The (11-20) facet of AuCuSn2 (space group P-6m2) (film 6.3 angstroms in thickness) was studied in r²SCAN (remark: doubtful: it includes the strain energy of another functional's geometry), where its E_surf equals 0.82 J/m^2.
TaNb3S4Se4 (space group P3m1) was studied in LDA (remark: doubtful: it includes the strain energy of another functional's geometry), where its heat of formation equals -1.10 eV per atom.
A two-dimensional (2D) nanosheet of Si3C5 (space group Cm) (1-layer-thick film) was studied in rev-vdW-DF2, where its avg. NN distance rNN equals 1.590 Å, its out-of-plane distance between the outermost atoms equals 3.201 Å, its a-axis length equals 3.014 Å and its cell length b equals 5.196 Å.
Within EAM (force field), TaCuAl2 (space group Fmmm) (remark: doubtful: it relaxed to a cell whose proportions differ from the given one's by over 8%) is found to have a volume per atom of 15.4 Å³/atom.
Within GGA-PBE, the (10-10) facet of HfZr2CN2 (space group P-3m1) (film 8.4 angstroms in thickness) is found to have a theoretical bandgap energy of 0.00 eV.
Within vdW-DF, an Y_Ca center (next to 1 Ca, 12 Mg and 3 Sr) in ordered Sr0.25Ca0.75Mg2 (space group P3m1) (1 out of 9) is found to have a ΔE_sub of 0.27 eV.
The (001) facet of rutile RhO2 (film 6.2 angstroms in thickness) was studied in GGA-PBEsol (remark: doubtful: it includes the strain energy of another functional's geometry), where its E_surf equals 2.02 J/m^2.
Within GGA-PBEsol, the (100) facet of D022 VNi3 (film 8.7 angstroms in thickness) is found to have an E_surf of 3.04 J/m^2.